We ran r²SCAN on B on Si's site in beta-Si3N4 (P63/m) (charge 0, Cs symmetry) and found that its mean distance from B to 3 N neighbours (for the defect's B, 84-site cell, one k-point) is 1.584 Å and its net spin moment is 1 μB.